Computed values

hydroxylated α-Al2O3(0001) termination with 15.3 μ-OH/nm², C atom (in C5CrO5; bonded to O and Cr; one of 5 alike) of the adsorbed product of the step Cr(CO)6 → Cr(CO)5* + CO, surface coverage 0.73 nm⁻² by HSE06 ΔSCF on r2SCAN+rVV10 geometries (remark: its lab check passed, but had no case like this; the product may have lower forms; less sure, as electrons probably drifted into a level that the hole pulls down) -> C 1s BE (vs. E_vac of the adsorbate-free surface, one-point calibration to experiment) 291.84 eV
zincblende Zn0.67Mg0.33O with 2.08% of the anion sites occupied by S, fully relaxed, single Zn32Mg16O47S SQS by DFT (PBEsol) (remark: the same calculation in HSE06 missed its lab check) -> calculated band gap (counting any defect levels) 1.30 eV
Ru (space group P63/mmc, No. 194), adsorbed P* on the (0001) facet, unreconstructed (01-19) vicinal with alternating A/B steps and terraces 10.5 Å wide on average, close-packed B-type step with triangular microfacet, P coverage one per 8.1 Å of step length, step-site P coordinated to 1 foot Ru, 2 terrace Ru and 2 edge Ru by DFT (PBEsol) (remark: not checked against measurements) -> energy relative to the most stable terrace site -0.48 eV
otherwise clean Si0.25Ge0.75(001)-2×1, band of the Si-H stretch of SiH bonded to two Ge and Si (one mode per cell) at the reacting site before the step Cl* + H* → HCl(g) (at neighbouring atoms of two dimers in one row (Si-Cl and Si-H)), 2.5 nm² supercell by DFT (PBEsol) -> average length of the bonds undergoing the stretching vibration 1.505 Å
a free-standing (001) film of 6 cation layers cut from polar orthorhombic (Pca21) ZrO2, polar axis c, with 2 × (F⁻ added on the positive face and O replaced by F on the negative face) per 27 Å² cell, faces named by its polarization as cut by PBEsol on r2SCAN+rVV10 geometries (remark: not checked against measurements; the film left that phase as it relaxed, and what it became depends on the search; rough, as the bare film leaves this phase) -> energy change ΔE on adding charges to the faces of the bare film by uptake of HF and loss of H2O (per pair, negative when favoured) -2.630 eV
SiO2(101) (α-cristobalite, 4.9 single silanols/nm²), reaction O-TiBr3* + H2O → O-TiBr2(OH)* + HBr (co-reactant's ligand exchange; following O-H* + TiBr4 → O-TiBr3* + HBr; the grafted Ti is bonded to one O of the surface), 1.63 nm² surface cell by r2SCAN+rVV10 -> top of the slab's occupied states referenced to vacuum after the step once any gaseous product has left -7.92 eV, E_LUMO − E_vac of the slab after reaction, with any gaseous byproduct removed -3.97 eV, net change over the step in the simulation cell's out-of-plane dipole (positive outwards, initial surface to final surface, any gas-phase product removed) -0.12 e Å
hydroxylated monoclinic HfO2(-111) slab carrying 2.3 bridging and 2.3 terminal OH groups per square nanometer, band of the Hf-O stretch of O bonded to three Hf and Si (one mode per cell) at the reacting site after the step O-H* + Si(nPr)Cl3 → O-Si(nPr)Cl2* + HCl, 1.3 nm² supercell by rev-vdW-DF2 (remark: the product may have lower forms) -> average length of the bonds undergoing the stretching vibration 2.321 Å
Ti3SiC2 (space group P63/mmc, No. 194), iron on the silicon site (Fe_{Si}) by RPBE on r2SCAN geometries (remark: not checked against measurements) -> heat of solution of iron (references: bulk Fe and bulk Si) 1.39 eV
(111) surface of β-PbF2, reaction Pb* + 2 F* + HI(g) → Pb vacancy + PbFI(g) + HF(g) at a top Pb atom (originally bonded to 7 F), surface unit cell of 1.35 nm² by RPBE//r2SCAN+rVV10 (remark: r2SCAN+rVV10 missed its lab check on which materials etch; may include a rearrangement of the surface; the vacancy's form may be peculiar to r2SCAN+rVV10) -> energy change of the overall reaction per etched atom 2.32 eV
reaction Mo(cyclo[CCHCHCHCH])(Cp)* → Mo(Cp)* + cyclo[CCHCHCHCH]* on Si-terminated tetragonal MoSi2(112) by harmonic transition-state theory on RPBE//rev-vdW-DF2 (remark: an adsorbate's ring lies on the surface, and has nearly left its metal) -> log10 of the forward rate coefficient in s⁻¹ at 200 °C 11.5, log10 of the forward rate coefficient in s⁻¹ at 300 °C 11.9, log10 of the forward rate coefficient in s⁻¹ at 400 °C 12.2
Mo2C (space group Pbcn, No. 60), vacancy-assisted titanium migration, replacing molybdenum, paired with a molybdenum vacancy, with a < c < b by PBEsol on r2SCAN geometries (remark: the same calculation in r2SCAN missed its lab check) -> diffusion activation energy at constant vacancy concentration 2.78 eV
a-In-Ga-O (cation ratio In:Ga = 2:1), O atom (bonded to 2 In and 1 Ga at 1.82 to 2.14 Å), sample 5, generated by quenching, no defect introduced by HSE06 on r2SCAN geometries (remark: such values missed their lab check; a learned potential made the glass) -> C_Q(¹⁷O) 5.18 MHz
amorphous Ga2O3, Ga atom (with a share of the trapped electrons; neighbours O at 1.87, 1.88 and 1.91 Å; nearest metal Ga at 2.40 Å; 3.31 Å from the defect) at interstitial H (charge -1; as a hydroxyl; nearest metals Ga at 2.3 Å, Ga at 2.3 Å, Ga at 2.4 Å, Ga at 2.5 Å and Ga at 2.9 Å) by LAK on r2SCAN geometries (remark: such values missed their lab check; a learned potential made the glass; metals trap two of the electrons; includes a lasting rearrangement of the glass) -> ⁷¹Ga NMR quadrupolar coupling parameter C_Q -25.8 MHz, quadrupolar asymmetry parameter ηQ 0.34
substitutional Al on Si sites at the (111) twin boundary of MnP-type NiSi, one impurity atom per 1.14 nm² by RPBE (remark: not checked against measurements; the cut leaves faces that lie above the crystal's plain ones) -> Δ(2γ_int) per solute atom in the Rice-Wang model, solute at its most stable site on either fracture surface (negative = embrittling) -0.22 eV
amorphous phase of In-Ga-Zn-O with 5:1:3 cation stoichiometry, Zn atom (bonded to 4 O; 2.86 Å from the defect) at an O vacancy holding one H (charge +1; as H on metal; the missing O was bonded to 2 In and 2 Zn; nearest metals Zn at 1.8 Å, In at 2.2 Å, In at 2.2 Å, Zn at 2.9 Å and Zn at 3.5 Å) by r2SCAN meta-GGA (remark: such values missed their lab check; a learned potential made the glass) -> ⁶⁷Zn C_Q 21.0 MHz, quadrupolar asymmetry parameter ηQ 0.36
a-Ga-Zn-O (cation ratio Ga:Zn = 1:5), Zn atom (bonded to 4 O; 2.37 Å from the defect) at an O vacancy holding two H (charge +2; as one H on metal and a hydroxyl; the missing O was bonded to 2 Ga and 1 Zn; nearest metals Ga at 1.7 Å, Zn at 2.0 Å, Ga at 2.9 Å, Zn at 3.0 Å and Ga at 3.3 Å) by r2SCAN meta-GGA (remark: not checked against measurements; a learned potential made the glass; without the cell's charged background, about 0.2 eV higher per unit of positive charge; with the core hole its sign may differ) -> Zn 1s XPS binding energy shift (initial-state approximation) referenced to the mean of all Zn sites in the defect-free film 0.04 eV, initial-state Zn 1s core-level shift (CLS) from the same atom's binding energy in the pristine structure 0.60 eV
Al (space group Fm-3m, No. 225), molybdenum atoms randomly occupying aluminum lattice sites, defect-to-lattice-site ratio 2.9:100, frozen ions, orientationally averaged by r2SCAN + Kubo-Greenwood on PBEsol geometries -> residual electrical resistivity 21.6 μΩ cm, residual electrical resistivity normalized by defect concentration 7.5 μΩ cm per % of sites
wurtzite-structure ZnO with 8.33% of its cation sites occupied by Cd, (0001) epitaxial film, 0% biaxial strain, alloy modeled by one Zn44Cd4O48 SQS by DFT (PBEsol) (remark: not checked against measurements; the gap is narrow, which makes responses unsure) -> κ⊥ (static, perpendicular to c, fixed strain) 10.59, εzz (static, z ∥ c) at constant strain 11.40
OH(ads) on CO-precovered Mo(110) with a CO areal density of 7.1 × 10^14 cm⁻², 1.12 nm² surface supercell by rev-vdW-DF2 (remark: this method missed its lab check on clean surfaces) -> E_f (vs. H2O(g), H2(g)) -1.44 eV, ΔΔE_ads vs. clean surface (positive = weaker binding) -0.03 eV
clean Si(001)-(2×1) with a top layer of As, reaction Bi (adatom) + As (top layer) → Bi (top layer) + As (adatom) (incorporation of an adatom), surface cell area 2.36 nm² by ωB97M-V//r2SCAN+rVV10 (remark: not checked against measurements) -> E_incorp (negative if energetically favourable) 0.64 eV
zircon-type ZrSiO4, defect pair of phosphorus on the silicon site and the hydrogen interstitial (P_{Si}–H_{i}), charge -1, spin 1/2, about C1 symmetry, nucleus: O with 1 Si at 1.61 Å and 2 Zr at 2.20 to 2.22 Å, 2.22 Å from the atom with the most spin by HSE06 hybrid DFT (remark: this charge is never the stable one) -> principal component of A(¹⁷O) with the smallest absolute value 2.88 MHz, intermediate-magnitude principal value of the ¹⁷O hyperfine tensor 7.16 MHz, ¹⁷O HFC principal value Aii (greatest in magnitude) 7.55 MHz, core correction A1c to the ¹⁷O Fermi-contact hyperfine coupling 0.33 MHz
BP (F-43m) with C on 6.25% of the B sites (2.7×10²¹ cm⁻³), periodic array of neutral dopants, at the undoped r2SCAN lattice, no spin-orbit coupling by LAK on r2SCAN geometries (remark: the same calculation in HSE06 missed its lab check) -> calculated energy gap change due to doping, between the band edges of host character -0.086 eV
the reaction Ni(CH2CHCH2)2(g) + 4 chd(g) → Ni(s) + 4 C6H6(g) + 3 C2H4(g) + 3 H2(g), chd: 1,3-cyclohexadiene by r2SCAN+rVV10//rev-vdW-DF2 (remark: this method missed its lab check, putting depositions too far uphill) -> electronic energy change of the reaction, ΔE -0.74 eV, reaction Gibbs energy at 200 °C with all gaseous species at partial pressures of 1 bar -4.48 eV, reaction Gibbs energy at 300 °C with all gaseous species at partial pressures of 1 bar -5.11 eV, reaction Gibbs energy at 400 °C with all gaseous species at partial pressures of 1 bar -5.75 eV
Ge4SeS3 (space group P-1, No. 2), sodium on the germanium site (Na_{Ge}), atomically ordered alloy, substitution at the 2i Wyckoff site, 3 neighbouring S atoms, average site–S distance 2.44 Å by DD-RSH-CAM + a hydrogenic model with r2SCAN's band mass (remark: this method missed its lab check) -> (0/-) charge transition level above the VBM 0.04 eV, (0/-) charge transition level below the CBM 1.53 eV